TiNbRu3Ga (space group #38) / MACE-MPA-0 (machine-learned potential) / bulk modulus 242 GPa
KCd2AlS4 (space group #121) / HSE06 / formation energy -1.02 eV per atom
CuCNSe (space group #160), on the lattice of CuCNS / PBEsol / static dielectric constant 6.8
Ti3CuAl2 (space group #156) / r2SCAN / lowest optical phonon at the zone centre (negative if imaginary) 72.49 cm⁻¹
Ti2CN (space group #58), on the lattice of Zr2CN / HSEsol / calculated band gap 0.00 eV
TaNb2Mo3 (space group #123) / HSE06 / density of states within about 0.2 eV of the Fermi level 0.583 states/eV per atom / shear modulus (Hill average) 66.17 GPa / Young's modulus (Hill average) 181.8 GPa / elastic constant C11 409.6 GPa / elastic constant C12 157.5 GPa / elastic constant C13 154.1 GPa
Au2AgSb2Sn (space group #115) / BEEF-vdW / calculated band gap 0.00 eV
RbMgSbI6 (space group P312) / PET-OMAD-S (machine-learned potential) / lowest optical phonon at the zone centre (negative if imaginary) 21.84 cm⁻¹